{"formula": "CN on S's site in free-standing monolayer 2H-MoS2", "xc": "r2SCAN+rVV10", "charge state with the lowest formation energy at midgap EF [e]": 0.00}
{"formula": "C_i (intralayer) in free-standing monolayer 2H-WSe₂", "xc": "HSE06", "charge state with the lowest formation energy at midgap EF [e]": 0.00, "exclusively stable charge state [e]": 0.00}